1. trigonal Pt₂HfS₃Se₃ in P3m1, trigonal: rVV10 (remark: doubtful: the gap is so narrow that the bands may be inverted) hole conductivity effective mass (directional harmonic mean) 0.580 m₀
2. YbFCl in P4/nmm, at 6 GPa: GGA-PBEsol hole conductivity effective mass (directional harmonic mean) 0.965 m₀, median photon energy of the optical transitions 10.51 eV